r2SCAN+rVV10 shifted to the HSE06 gap gives C4 Cl2 N4 S4 (Pbca, no. 61) a theoretical absorption edge offset above E_g of 0.01 eV, an energy at which direct absorption first reaches 10 per micrometre of 1.98 eV and a limiting efficiency of a 0.5-micrometre-thick solar cell based on the direct absorption spectrum of 26.2 %. r2SCAN gives Pd2Si (Pnma) a maximum ρλ over the transport axes of 29.8 ×10⁻¹⁶ Ω m². r2SCAN gives Ba3 Mg1 (P4/mmm, no. 123) a compression modulus of 11 GPa. r2SCAN gives La1 Ni4 Pt1 (Cmmm, no. 65) a density of electronic states at ε_F of 0.68 per eV per atom.